Computed values

[ωB97X-D3(BJ)] gaseous IrCp(CNMe)⁺, doublet, cation of: (cyclopentadienyl)(methyl isocyanide)iridium: Hirshfeld charge on the Ir atom = 0.30 e, Hirshfeld charge on the cyclopentadienyl ligand = 0.39 e, Hirshfeld charge on the methyl isocyanide ligand = 0.31 e, Hirshfeld spin population on the Ir atom = 0.64, Hirshfeld spin population on the cyclopentadienyl ligand = 0.26, Hirshfeld spin population on the methyl isocyanide ligand = 0.10
[DFT-r2SCAN] O vacancy near the interface of SiO2 on Si0.5Ge0.5(001) strained to Si, 0.7 Å from interface 2 on the amorphous SiO2 side, site bound to 2 Si, Fermi energy at the Si0.5Ge0.5 valence band edge, chemical potential from molecular O2 (remark: one site in one model; not checked against measurements): formation energy (charge +2) = 8.60 eV, formation energy (charge +1) = 7.98 eV, formation energy (charge 0) = 5.72 eV
[DFT-r2SCAN] Ge at the Σ3 (111)[1-10] symmetric tilt grain boundary of bcc Mo, solute concentration at the boundary of 1 atom/0.69 nm² (remark: not checked against measurements): free-surface segregation energy from a substitutional site in bulk Mo (negative if bound) (solute left where the cleavage finds it) = -1.00 eV
[LAK on r²SCAN geometries] amorphous 1:2:1 indium-gallium-zinc oxide, In atom (bonded to 5 O at 2.06 to 2.53 Å), quenched sample no. 2, free of defects (remark: such values missed their lab check, which had only other elements; a learned potential made the glass): quadrupole coupling C_Q of ¹¹⁵In = -211 MHz
[RPBE on r²SCAN+rVV10 geometries] one Pt atom on free-standing pristine monolayer GaSe (remark: not checked against measurements; a trap on the path costs more to leave): barrier to pass through the sheet from where it lands = 0.49 eV
[HISS] F on O's site in amorphous InGaZnO4 (cooled at 3 K/ps), at an O site originally bonded to Zn at 2.02 Å, In at 2.07 Å, Zn at 2.10 Å, In at 2.12 Å, Fermi level at the conduction band minimum, against ½F2 and ½O2 (remark: a learned potential made the glass; not checked against measurements; one site in one model; the ion has left its site, so it's more like an interstitial near a neutral vacancy): formation energy (charge -1) = 0.26 eV
[RPBE] AlN (P63mc), wurtzite structure, in shear on (11-20) along [0001], other stresses relaxed (remark: not checked against measurements; in r2SCAN an instability sets in before the peak): engineering shear strain at the peak stress = 29.2 %
[transition-state theory on optB88-vdW//r²SCAN+rVV10] clean (0001) facet of Ru, reaction Ru(chd)(CO)3 → Ru(chd)(CO)2* + CO* (Ru(chd)(CO)3 = tricarbonyl(1,3-cyclohexadiene)ruthenium) at a full inhibitor layer of butanal (bound by butanal → C4H7O* + ½ H2; 3.8 per nm²), less one molecule per cell,, at a gas pressure of 10 Pa, in a 1.57 nm² simulation cell (remark: not checked against measurements; from a constrained structure, not a true saddle; the inhibitors move aside, over an unknown barrier; the rate leaves out the wait in a deeper state, so may be far too fast; the top may be a constrained point on the way into the layer; with estimated vibrations): log10 of the net rate per site in s⁻¹, ignoring competing reactions (150 °C) = -2.7, log10 of the net rate per site in s⁻¹, ignoring competing reactions (250 °C) = -2.9, log10 of the net rate per site in s⁻¹, ignoring competing reactions (350 °C) = -3.0
[transition-state theory on optB88-vdW//r²SCAN+rVV10] amorphous SiO2 with 4.1 OH/nm², reaction Mo(CO)6 → Mo(CO)5* + CO at a full inhibitor layer of benzotriazole (bound by benzotriazole + OH* → C6H4N3* + H2O; 2.1 per nm²), less one molecule per cell,, at a gas pressure of 10 Pa, in a 1.45 nm² simulation cell (remark: not checked against measurements; one patch of a glass that a learned potential made; the reference layer relaxed to a lower form; the slab has a lower form; with estimated vibrations): log10 of the net rate per site in s⁻¹, ignoring competing reactions (150 °C) = -6.7, log10 of the net rate per site in s⁻¹, ignoring competing reactions (250 °C) = -5.3, log10 of the net rate per site in s⁻¹, ignoring competing reactions (350 °C) = -4.4
[DD-PBE0 on HSE06 geometries] diamond cubic elemental silicon, selenium–vacancy pair (Se_{Si}–V_{Si}), charge +1, spin 1/2, about Cs symmetry, nucleus: Si with 3 Si at 2.36 to 2.48 Å, 3.68 Å from the atom with the most spin, mean of 2 alike: net spin on the atom (in its Voronoi cell) = 0.032 electrons
[PBE0-D3(BJ)/SMD//B3LYP-D4] cleavage of the Si–Cl bond by water, assisted by HF, in the SiH(SiH3)2–Cl cluster model of halogen-etched silicon in aqueous solution, 3 additional explicit H₂O, etchant at 1 mol L⁻¹, associative reaction path (remark: this method missed its lab check; no saddle was found, so a constrained structure stands in for it): Gibbs energy of the first transition state relative to the separated reactants (Si-O forms, 25 °C) = 38.9 kJ/mol
[transition-state theory on r²SCAN+rVV10] chlorinated monoclinic HfO2(-111), with 2.3 terminal Cl and 6.9 bridging Cl per nm², (dimethylamino)trimethylsilane adsorbed, 1.31 nm² cell (remark: not checked against measurements; includes the strain of a crowded layer): log10 of the rate constant of molecular desorption in s⁻¹ (150 °C) = 12.5
[TASK on r²SCAN geometries] bulk InP (F-43m) in which Te substitutes for 6.25% of the P (N_Te = 1.2×10²¹ cm⁻³), periodic dopant array, charge state q = 0, cell fixed to the undoped r2SCAN+rVV10 lattice, no SOC (remark: the same calculation in HSE06 missed its lab check): calculated change in the band gap on doping (between the host-like band edges) = -0.021 eV
[ωB97X-D3(BJ)] reactant complex (RC) of the oxidative addition Pt(CH3)2(g) + N2H4(g) → Pt(CH3)2(NH2)2(g), S = 0: N-N distance (bond that the reaction breaks) = 1.43 Å, N-N Mayer bond order (bond that the reaction breaks) = 1.05, Pt-N distance (shorter bond that the reaction forms) = 2.20 Å, Pt-N Mayer bond order (shorter bond that the reaction forms) = 0.36, Pt-N distance (longer bond that the reaction forms) = 3.06 Å, Pt-N Mayer bond order (longer bond that the reaction forms) = 0.00
[ωB97M-V//ωB97X-D3(BJ)] gas-phase dissociative electron attachment e⁻ + GaMe2(OSiH3) → GaMe2 + SiH3O⁻ (remark: not checked against measurements): thermochemical threshold energy at 0 K = 1.71 eV
[PBE0-D3(BJ)] the gas-phase reaction SiH2F2 → SiHF2 + H: bond dissociation enthalpy at 298 K = 380.8 kJ/mol, reaction entropy at 298 K and 1 bar = 124 J/(mol K)
[optB88-vdW//rev-vdW-DF2] reaction SiH2CH3* → CH3* + SiH2* on Ni-terminated δ-Ni2Si(100) (axes b < a < c) (remark: the same calculation in rev-vdW-DF2 missed its lab check): activation barrier from the adsorbed reactant = 1.07 eV
[ωB97M-V//PBE0-D3(BJ)] the gas-phase reaction SiHMe3 + H2O → SiMe3(OH) + H2 (remark: not checked against measurements; the barrier from the reactants' complex may be much higher): activation enthalpy at 298 K (one step, from separated reactants) = 152.8 kJ/mol, Gibbs energy of activation at 298 K and 1 bar (one step, from separated reactants) = 195 kJ/mol, Gibbs energy of activation at 500 K and 1 bar (one step, from separated reactants) = 224 kJ/mol, Gibbs energy of activation at 700 K and 1 bar (one step, from separated reactants) = 253 kJ/mol
[a mean-field microkinetic model on RPBE//rev-vdW-DF2 (worse than guessing on published processes)] thermal ALD of IrAl on Al/Ir-terminated IrAl(110) from Ir(CH2CHCH2)(CO)3, then AlI3, then H2, doses: 10 Pa for 2 s then 100 Pa for 10 s then 100 Pa for 10 s, with 5 s purges (remark: this model missed its lab check; growth from the precursor alone may be false; the model has no sink for the precursor's carbon, so any that stays limits growth; self-limited growth; growth that counts as self-limited may still rise with the dose): net Al growth per cycle (400 °C) = 7.1 atoms/nm², net Ir growth per cycle (400 °C) = 7.1 atoms/nm²
[ωB97M-V//ωB97X-D3(BJ)] gas-phase ion-pair formation e⁻ + SiF3(NHMe) → SiF2(NHMe)⁺ + F⁻ + e⁻ (remark: not checked against measurements): thermochemical threshold energy at 0 K = 10.87 eV
[B2GP-PLYP-D3(BJ)//ωB97X-D3(BJ)] electron-attachment-induced fragmentation of vapor-phase FeBr2(CO)2 into FeBr(CO)2⁻ and neutral Br (remark: not checked against measurements): thermochemical threshold energy at 0 K = 0.79 eV
[r²SCAN+rVV10] capacitor at V = 0 (film: wurtzite Al0.75Y0.25N (0001), both electrodes: TaN (111) with N termination), 8-cation-layer monodomain film, minority cations ordered in zigzag chains, sharp interfaces, NaCl-type TaN electrodes strained to the film lattice, layer index increasing in the direction of the polarization (remark: not checked against measurements; the electrode is strained by up to 7.8%; an electrode reconstructed): out-of-plane polar cation-anion offset in cation plane 1 = 0.48 Å, out-of-plane polar cation-anion offset in cation plane 2 = 0.61 Å, out-of-plane polar cation-anion offset in cation plane 3 = 0.59 Å, out-of-plane polar cation-anion offset in cation plane 4 = 0.58 Å, out-of-plane polar cation-anion offset in cation plane 5 = 0.58 Å, out-of-plane polar cation-anion offset in cation plane 6 = 0.58 Å
[harmonic transition-state theory on optB88-vdW//rev-vdW-DF2] the reaction CCHCHC(C)CHC* → CCHCHCC* + CHC* on Rh(211) (remark: the same calculation in rev-vdW-DF2 missed its lab check on barriers): log10 of the forward rate constant in s⁻¹ (200 °C) = 1.1, log10 of the forward rate constant in s⁻¹ (300 °C) = 3.3, log10 of the forward rate constant in s⁻¹ (400 °C) = 4.8, log10 of the backward rate constant in s⁻¹ (300 °C, per site at unit coverages) = -1.1
[LAK on r²SCAN geometries] amorphous Ga-Zn mixed oxide with a molar Ga-to-Zn ratio of 1:2, Zn atom (bonded to 4 O; 2.37 Å from the defect) at interstitial H (charge -1; as a hydroxyl; nearest metals Zn at 2.4 Å, Ga at 2.4 Å, Zn at 2.4 Å, Zn at 2.7 Å and Zn at 2.7 Å) (remark: such values missed their lab check; a learned potential made the glass; metals trap two of the electrons, and in HSE06 such forms are almost never as stable as charge +1): quadrupole coupling C_Q of ⁶⁷Zn = 33.7 MHz
[DFT-r2SCAN] Si2N2O (Cmc21), F on O's site next to a vacancy of O, charge +1, C1 but nearly Cs symmetry, atom: the defect's F, with 2 Si as neighbours: on-site force constant (stiffest axis, with all other atoms held) = 14.7 eV/Å², on-site force constant (middle axis, with all other atoms held) = 5.02 eV/Å², on-site force constant (softest axis, with all other atoms held) = 3.82 eV/Å²
[CCSD(T)//ωB97X-D3(BJ)] gas-phase dissociative electron attachment e⁻ + Si(O)HMe → SiHMe⁻ + O (remark: not checked against measurements): thermochemical threshold energy at 0 K = 5.73 eV
[transition-state theory on rev-vdW-DF2//r²SCAN+rVV10] amorphous Al2O3 with 7.2 OH per nm², reaction MoCl5 → MoCl4* + Cl* at a full inhibitor layer of ethanol (bound by EtOH + OH* → C2H5O* + H2O; 5.4 per nm²), 1.11 nm² cell, gas at 10 Pa (remark: not checked against measurements; from a constrained structure, not a true saddle; one patch of a glass that a learned potential made; the product can fall back, so it assumes a further step that takes 1 s; the slab has a lower form; the top may be a constrained point on the way into the layer; with estimated vibrations): log10 of the net rate per site in s⁻¹, ignoring competing reactions (250 °C) = -19.4, log10 of the net rate per site in s⁻¹, ignoring competing reactions (400 °C) = -18.2, log10 of the net rate per site in s⁻¹, ignoring competing reactions (550 °C) = -17.4
[rev-vdW-DF2] Sb in place of one Ir atom in the top plane of the Ir(111) surface, Sb relaxes off the site (remark: this method missed its lab check on pure metals): substitution energy (Sb taken from gaseous SbH3 minus 3/2 H2, Ir returned to solid Ir) = -2.57 eV, segregation energy (from the like site 4.4 Å deep, negative if this site is favored) = -2.46 eV
[DFT-HSE06] B-doped wurtzite Ga0.75Sc0.25N with B on 2.08% of cation sites, cell and ions relaxed to zero stress, single Ga35Sc12BN48 SQS cell (remark: not checked against measurements): electromechanical coupling kt² = 6.8 %
[B3LYP-D4/C-PCM] second intermediate in the aqueous cleavage of the Ge-H bond of GeF3-H by HF2⁻, 3 further explicit waters, etchant at 1 mol/L, associative path; at this point: adduct: Ge-H distance (bond to the leaving group) = 1.540 Å
[transition-state theory on r²SCAN+rVV10] otherwise bare Si(001)-(2×1) with one Ge atom immediately beneath the site, reaction PH2* → PH* + H* (decomposition of an adsorbed fragment; the group's H moves to a surface Si atom that is two bonds from its site, and its P atom bonds to a surface Si atom that is bonded to its site) at the two atoms of one dimer (Si-PH2 and Si-H), lateral cell area of 2.36 nm² (remark: this method missed its lab check on barriers; a bare dimer is flat rather than buckled in some state): log10 of the rate constant of crossing the barrier in s⁻¹ (400 °C) = 7.0, log10 of the rate constant of crossing the barrier in s⁻¹ (600 °C) = 8.3, log10 of the rate constant of crossing the barrier in s⁻¹ (800 °C) = 9.1, log10 of the rate constant of crossing the barrier in s⁻¹ (1000 °C) = 9.7
[PBE0-D3(BJ)//ωB97X-D3(BJ)] production of CF3⁻ plus C2F3 by dissociative attachment of a free electron to vapor-phase C3F6, parent molecule: hexafluoropropene (remark: not checked against measurements): thermochemical threshold energy at 0 K = 3.01 eV